formula, symmetry, method, density [g/cm³], mean distance to the nearest neighbour [Å], lattice constant a [Å], lattice constant c [Å], mean distance from the Al site to its 4 nearest neighbours [Å]
Al2AsSb, R3m, PBE, 3.890, 2.540, 4.226, 20.75, 2.592